Calculations on verneite (Na2Ca3Al2F14) with r2SCAN+rVV10, with faces that a learned potential relaxed and DFT didn't yield a 5 nm particle formation energy from slabs optimized with a machine learning potential rather than DFT of -3.855 eV per atom.

With r2SCAN+rVV10, with faces that a learned potential relaxed and DFT didn't, we obtain for monoclinic Ga2Si2O7 (P2_1/c) a 5 nm particle formation energy from slabs optimized with a machine learning potential rather than DFT of -2.505 eV per atom.

With r2SCAN+U, with faces that a learned potential relaxed and DFT didn't, we obtain for monoclinic CaNiGe2O6 (C2/c) a 5 nm particle formation energy from slabs optimized with a machine learning potential rather than DFT of -2.046 eV per atom.

Calculations on MgIrO4 (P21/c) with r2SCAN, with faces that a learned potential relaxed and DFT didn't yield a 5 nm particle formation energy from slabs optimized with a machine learning potential rather than DFT of -1.343 eV per atom.

With r2SCAN+rVV10, with faces that a learned potential relaxed and DFT didn't, we obtain for Zr2NbGe2 (P4/mbm) a 5 nm particle formation energy from slabs optimized with a machine learning potential rather than DFT of -0.539 eV per atom.

With r2SCAN, with faces that a learned potential relaxed and DFT didn't, we obtain for tetragonal Fe5Si2B (I4/mcm) a 5 nm particle formation energy from slabs optimized with a machine learning potential rather than DFT of -0.025 eV per atom.

Calculations on tetragonal BaLaO (P4/nmm) with r2SCAN, with faces that a learned potential relaxed and DFT didn't yield a 5 nm particle formation energy from slabs optimized with a machine learning potential rather than DFT of -1.861 eV per atom.

With r2SCAN+U, with faces that a learned potential relaxed and DFT didn't, we obtain for orthorhombic nickel orthovanadate (Cmce) a 5 nm particle formation energy from slabs optimized with a machine learning potential rather than DFT of -1.796 eV per atom.

With r2SCAN, with faces that a learned potential relaxed and DFT didn't, we obtain for tetragonal Sr3Fe2O7 (I4/mmm) a 5 nm particle formation energy from slabs optimized with a machine learning potential rather than DFT of -2.327 eV per atom.

Calculations on GdAsO4 (I41/a) with r2SCAN, with faces that a learned potential relaxed and DFT didn't yield a 5 nm particle formation energy from slabs optimized with a machine learning potential rather than DFT of -2.439 eV per atom.

Calculations on orthorhombic Hf3In5 (Cmmm) with r2SCAN, with faces that a learned potential relaxed and DFT didn't yield a 5 nm particle formation energy from slabs optimized with a machine learning potential rather than DFT of 0.020 eV per atom.

Calculations on monoclinic Sr2ZnO3 (C2/c) with r2SCAN, with faces that a learned potential relaxed and DFT didn't yield a 5 nm particle formation energy from slabs optimized with a machine learning potential rather than DFT of -2.413 eV per atom.